Formula  Space group  System  Method  Remark  Result  measured
BaYb2NiO5  Immm  -  PBEsol+SOC  4f moments left out  density of electronic states g(E) within roughly 0.2 eV on either side of the Fermi level 0.321 states/eV per atom; maximum site-projected spin moment 1.141 μ_B; magnitude of the largest atomic orbital magnetic moment 0.105 μ_B  -
cubic PtIn7  Fm-3m  -  vdW-DF-cx  -  density of electronic states g(E) within roughly 0.2 eV on either side of the Fermi level 0.505 states/eV per atom  -
orthorhombic Zr2Co2Li  Immm  uniaxial strain ∥ [010]: -1%  MS2  doubtful: the average over energy may be far from the value at the Fermi level itself, and can even change the other way  density of electronic states g(E) within roughly 0.2 eV on either side of the Fermi level 0.777 states/eV per atom  -
orthorhombic ZrNb3FeN5  Imm2  -  PBEsol  -  density of electronic states g(E) within roughly 0.2 eV on either side of the Fermi level 0.380 states/eV per atom; spin polarisation near the Fermi level -17.53 %; maximum site-projected spin moment 2.543 μ_B  -
rhombohedral PdCuSn6  R-3  keeping the PdAuSn6 lattice  BLYP  doubtful  density of electronic states g(E) within roughly 0.2 eV on either side of the Fermi level 0.461 states/eV per atom  -
tetragonal NbAlN  P4/nmm  -  BEEF-vdW  -  density of electronic states g(E) within roughly 0.2 eV on either side of the Fermi level 0.395 states/eV per atom  -
monoclinic RePd6Au2  C2/m  (010) biaxial strain, ε = +1%  PBEsol  -  density of electronic states g(E) within roughly 0.2 eV on either side of the Fermi level 1.159 states/eV per atom; E_strain 1.898 meV atom⁻¹; average in-plane stress (tensile positive) 1.895 GPa  -
tetragonal Zr2Co3NiSi4  P-4m2  -  vdW-DF-cx  -  density of electronic states g(E) within roughly 0.2 eV on either side of the Fermi level 0.716 states/eV per atom; spin polarisation near the Fermi level 2.86 %; maximum site-projected spin moment 0.109 μ_B  -
cubic tin monotelluride (SnTe)  Pm-3m  under 4 GPa  v2-sregTM  -  density of electronic states g(E) within roughly 0.2 eV on either side of the Fermi level 0.652 states/eV per atom; mean magnitude of the group velocity on the Fermi surface 8.445 10⁵ m/s  -
tetragonal La2Pd4GaAl3  P-4m2  uniaxial strain ∥ [001]: -3.6%  HSE06  doubtful  density of electronic states g(E) within roughly 0.2 eV on either side of the Fermi level 0.458 states/eV per atom; E_strain 6.668 meV atom⁻¹  -
tetragonal Cd5Sn3  P4/mmm  -  HSE06  doubtful: it relaxed to a cell whose proportions differ from the given one's by over 8%  density of electronic states g(E) within roughly 0.2 eV on either side of the Fermi level 0.346 states/eV per atom  -
orthorhombic Pt2CoSi  Fmmm  -  PBEsol  -  density of electronic states g(E) within roughly 0.2 eV on either side of the Fermi level 0.575 states/eV per atom; spin polarisation near the Fermi level -46.71 %; maximum site-projected spin moment 0.884 μ_B  -
YTiVIr2  I-4m2  -  LAK  -  density of electronic states g(E) within roughly 0.2 eV on either side of the Fermi level 0.695 states/eV per atom  -
cubic nickel (Ni)  Fm-3m  uniaxial strain ∥ [111]: +1.5%, transverse dimensions constant  OFR2  -  density of electronic states g(E) within roughly 0.2 eV on either side of the Fermi level 1.495 states/eV per atom; mean magnitude of the group velocity on the Fermi surface 3.006 10⁵ m/s; spin polarisation near the Fermi level -78.33 %; maximum site-projected spin moment 0.684 μ_B; E_strain 2.872 meV atom⁻¹; σ (uniaxial, tension positive) 5.998 GPa  unstrained Ni (fcc, Fm-3m): ordered moment = 0.6 μB (for Ni, 0 K, neutron diffraction)
orthorhombic Ge5Si4C  Imm2  (001) biaxial strain, ε = +0.5%  WC  -  density of electronic states g(E) within roughly 0.2 eV on either side of the Fermi level 0.095 states/eV per atom  -
tetragonal WCo2Zn  P4/mmm  (001) biaxial strain, ε = -1.6%  rMS-RPBEl  -  density of electronic states g(E) within roughly 0.2 eV on either side of the Fermi level 0.619 states/eV per atom; mean magnitude of the group velocity on the Fermi surface 4.567 10⁵ m/s; E_strain 5.695 meV atom⁻¹; average in-plane stress (tensile positive) -4.194 GPa  -
orthorhombic ScHfYTi5  Amm2  keeping the ScHfZrTi5 lattice  PBEsol  -  density of electronic states g(E) within roughly 0.2 eV on either side of the Fermi level 0.909 states/eV per atom  -
tetragonal Ba3NaMg4  P4/mmm  -  WC  -  density of electronic states g(E) within roughly 0.2 eV on either side of the Fermi level 0.899 states/eV per atom  -
tetragonal MnCoZn2  I4/mmm  -  HSE06  -  density of electronic states g(E) within roughly 0.2 eV on either side of the Fermi level 0.227 states/eV per atom; spin polarisation near the Fermi level 6.99 %; maximum site-projected spin moment 3.937 μ_B  -
tetragonal NiCo4  I4/mmm  -  r2SCAN  -  density of electronic states g(E) within roughly 0.2 eV on either side of the Fermi level 0.830 states/eV per atom; spin polarisation near the Fermi level -67.76 %; maximum site-projected spin moment 1.939 μ_B  -
trigonal Nb4W3Mo2  P-3m1  -  HSE06  -  density of electronic states g(E) within roughly 0.2 eV on either side of the Fermi level 0.480 states/eV per atom  -
hexagonal Sc4GaC2Bi  P-6m2  keeping the Sc4GaC2Sb lattice  PBEsol  -  density of electronic states g(E) within roughly 0.2 eV on either side of the Fermi level 0.372 states/eV per atom; shear modulus (VRH average) 64.84 GPa; VRH Young's modulus 161.8 GPa; second-order elastic constant C11 211.7 GPa; second-order elastic constant C12 73.42 GPa; second-order elastic constant C13 50.71 GPa  -
tetragonal TaNi6Cd  P4/mmm  (001) biaxial strain, ε = -2%  BEEF-vdW  -  density of electronic states g(E) within roughly 0.2 eV on either side of the Fermi level 0.807 states/eV per atom; E_strain 7.779 meV atom⁻¹; average in-plane stress (tensile positive) -4.928 GPa  -
tetragonal Y3ZrRh4  P4/mmm  -  r2SCAN  doubtful: the k-mesh, or the interpolation on it, may be too coarse  density of electronic states g(E) within roughly 0.2 eV on either side of the Fermi level 0.471 states/eV per atom  -
Nb5Ir4Pd  P4/mmm  +2% uniaxial strain along [001]  r2SCAN  -  density of electronic states g(E) within roughly 0.2 eV on either side of the Fermi level 0.807 states/eV per atom; E_strain 6.033 meV atom⁻¹; σ (uniaxial, tension positive) 6.365 GPa  -
tetragonal Zr2Sn  I4/mcm  -  LDA  -  density of electronic states g(E) within roughly 0.2 eV on either side of the Fermi level 0.559 states/eV per atom  -
CrV3P4  Pm  -2% biaxial strain in the (001) plane  HSEsol  doubtful: the average over energy may be far from the value at the Fermi level itself, and can even change the other way  density of electronic states g(E) within roughly 0.2 eV on either side of the Fermi level 0.352 states/eV per atom  -
Ni5In2Pb  I4/mmm  -  SCAN  -  density of electronic states g(E) within roughly 0.2 eV on either side of the Fermi level 0.604 states/eV per atom  -
Ag3InSe2  R32  on the lattice of Ag3AuSe2  LDA  -  density of electronic states g(E) within roughly 0.2 eV on either side of the Fermi level 0.593 states/eV per atom  -
BeZnPb2As4  I-42m  -  PBEsol  -  density of electronic states g(E) within roughly 0.2 eV on either side of the Fermi level 0.085 states/eV per atom  -
orthorhombic TiTa2Ge6  C222  uniaxial strain ∥ [001]: +2.4%, transverse dimensions constant  PBEsol  -  density of electronic states g(E) within roughly 0.2 eV on either side of the Fermi level 0.277 states/eV per atom; σ (uniaxial, tension positive) 8.590 GPa  -
tetragonal YZrGe  I4/mmm  -  MS2  -  density of electronic states g(E) within roughly 0.2 eV on either side of the Fermi level 1.105 states/eV per atom  -